DFT results

Q: What does HISS give for the (11-20) surface of Ba2Pt2Al in R-3m (4.4 Å film)?
A: The theoretical energy gap is 0.00 eV.

Q: What does HSE06 give for the (010) surface of In2AlF6 in C2/m (10.8 Å film)?
A: The theoretical energy gap is 0.00 eV.

Q: What does HSE06+D3 give for a two-dimensional crystal of AuInTe2 (gold indium telluride) in No. 49 (1L)?
A: The theoretical energy gap is 2.51 eV.

Task: estimate the HSE06 result for a (010)-oriented Mo3GeSi5 surface in No. 44 (14.4 Å thick).
Answer: theoretical energy gap 0.00 eV

Q: What does HSE06 give for the (001) surface of Co4Ni in Immm (18.3 Å film)?
A: The theoretical energy gap is 0.00 eV.

Task: estimate the HSE06 result for a (10-10)-oriented intermetallic MgRh2 surface in No. 194 (8.8 Å thick).
Answer: theoretical energy gap 0.00 eV

Q: What does r2SCAN give for the (110) surface of ZnO in I4/m (5.8 Å film)?
A: The theoretical energy gap is 2.07 eV.
In the lab, bulk ZnO (wurtzite, P63mc) shows a band gap of 3.2 eV.

Q: What does SCAN0 give for Y2Ga4ScAlN8 in Amm2?
A: The theoretical energy gap is 3.64 eV.

Q: What does HSE06 give for Hf3Pb in P63/mmc?
A: The theoretical energy gap is 0.00 eV.

Task: estimate the r2SCAN result for a (100)-oriented In3Al2PAs4 surface in No. 44 (6.2 Å thick).
Answer: theoretical energy gap 0.59 eV

Task: estimate the HISS result for Gd2SCl4 in No. 15.
Answer: theoretical energy gap 4.99 eV

Task: estimate the HSE06 result for a (010)-oriented laurionite-type BaHOCl surface (9.5 Å thick).
Answer: theoretical energy gap 5.72 eV